{"compound": "vertical MoSeS/HfNCl heterostructure of monolayers", "method": "r²SCAN+rVV10 with HSE06 band edges", "remark": "this method failed a lab check: barrier for holes", "VBO (HfNCl − MoSeS) [eV]": -1.17}
{"compound": "Mo0.25W0.75Se2 on MoTeS", "method": "r²SCAN+rVV10 with HSE06 band edges", "remark": "this method failed a lab check: barrier for holes", "VBO (MoTeS − Mo0.25W0.75Se2) [eV]": -0.854}
{"compound": "vertical WSTe/WS2 heterostructure of monolayers", "method": "r²SCAN+rVV10 with HSE06 band edges", "remark": "this method failed a lab check: barrier for holes", "VBO (WS2 − WSTe) [eV]": -1.17}
{"compound": "BiOBr on ZrSe2", "method": "r²SCAN+rVV10 with HSE06 band edges", "remark": "this method failed a lab check: barrier for holes", "VBO (ZrSe2 − BiOBr) [eV]": 1.92}
{"compound": "vertical GeS/MoTeS heterostructure of monolayers", "method": "r²SCAN+rVV10 with HSE06 band edges", "remark": "this method failed a lab check: barrier for holes", "VBO (MoTeS − GeS) [eV]": -0.629}
{"compound": "vertical MgBr2/WS2 heterostructure of monolayers", "method": "r²SCAN+rVV10 with HSE06 band edges", "remark": "this method failed a lab check: barrier for holes", "VBO (WS2 − MgBr2) [eV]": 2.18}
{"compound": "vertical GeH/PtSe2 heterostructure of monolayers", "method": "r²SCAN+rVV10 with HSE06 band edges", "remark": "this method failed a lab check: barrier for holes", "VBO (PtSe2 − GeH) [eV]": -0.743}
{"compound": "SrFI on PdSe2", "method": "r²SCAN+rVV10 with HSE06 band edges", "remark": "this method failed a lab check: barrier for holes", "VBO (PdSe2 − SrFI) [eV]": 1.28}
{"compound": "vertical Mo0.75W0.25Te2/PtSeS heterostructure of monolayers", "method": "r²SCAN+rVV10 with HSE06 band edges", "remark": "this method failed a lab check: barrier for holes", "VBO (PtSeS − Mo0.75W0.25Te2) [eV]": -1.57}
{"compound": "vertical YOBr/SnS heterostructure of monolayers", "method": "r²SCAN+rVV10 with HSE06 band edges", "remark": "this method failed a lab check: barrier for holes", "VBO (SnS − YOBr) [eV]": 3.01}
{"compound": "vertical CdCl2/Sb2Te3 heterostructure of monolayers", "method": "r²SCAN+rVV10 with HSE06 band edges", "remark": "this method failed a lab check: barrier for holes", "VBO (Sb2Te3 − CdCl2) [eV]": 3.75}
{"compound": "vertical GaGeTe/GeBi2Te4 heterostructure of monolayers", "method": "r²SCAN+rVV10 with HSE06 band edges", "remark": "this method failed a lab check: barrier for holes", "VBO (GeBi2Te4 − GaGeTe) [eV]": 0.0220}